Simulation summary

Q: What does DFT-r2SCAN give for CaNbNO2 [P4mm]?
A: The shear modulus (Hill average) is 48.91 GPa, the Young's modulus (Hill average) is 126.7 GPa, the elastic constant C11 is 252.1 GPa, the elastic constant C12 is 62.98 GPa and the elastic constant C13 is 83.12 GPa.

Task: estimate the MACE-MPA-0 (machine-learned potential) result for LiAgB2S4 [I-4].
Answer: energy of formation -0.5 eV per atom

Task: estimate the TM result for Mo4CuGa [I422].
Answer: density of states within about 0.2 eV of the Fermi level 0.652 states/eV per atom

Task: estimate the DFT-HSE06 result for Ga3AlP2Sb2 [Cmm2] (+4.5% uniaxial strain along [001], other dimensions held).
Answer: lowest optical phonon at the zone centre (negative if imaginary) 75.67 cm⁻¹

Q: What does AM05 give for SrV2O6 (strontium metavanadate) [C2/m]?
A: The energy of formation is -2.7 eV per atom.

Q: What does DFT-r2SCAN give for HfV2N [P4/nmm] (using the TiV2N cell parameters)?
A: The lowest optical phonon at the zone centre (negative if imaginary) is 90.67 cm⁻¹.

Task: estimate the optB88-vdW result for CaZnO2 [Cmcm].
Answer: mean electron mass 0.35 electron masses

Q: What does TPSSh give for MgZnO2 [I-42d]?
A: The volume is 12 Å³ per atom.